First-principles data

According to HSE06, NiRe2O8 (P-3m1, #164) has a calculated widest DOS gap near the Fermi level E_F of 4.928 eV, a calculated gap between the highest occupied and lowest unoccupied levels of 4.928 eV and a largest on-site spin moment of 1.764 Bohr magnetons.
At the HSE06 level, a neutral Cu vacancy in AuCuIn4 (P4/mmm) (24-atom cell) shows a N(E) within ~0.4 eV of E_F of 0.305 states/eV per atom.
According to PBEsol+DMFT, a W substitutional (W_Ni) in Ni (Fm-3m, #225) (6.25% W substitution) has a largest long-lived d-shell local moment in the paramagnetic state of 0.308 Bohr magnetons and a largest equal-time local magnetic moment of any d shell of 1.035 Bohr magnetons.
At the SevenNet-0 (machine-learned potential) level, a Cl atom occupying a F lattice site (Cl_F) in CsIF6 (R-3, #148) (1-in-18 replacement) shows a substitution energy of 0.54 eV.